r²SCAN+rVV10 predicts that Sb4Te3 (space group R-3m) has a hyperbolic bandwidth of 0.00 eV, a CIELAB chroma C*ab of 3, a CIELAB lightness of 88, an a* of 1, a b* component in CIE L*a*b* color space of -2 and an integrated solar absorptance A_sol of an optically flat surface of 32 %.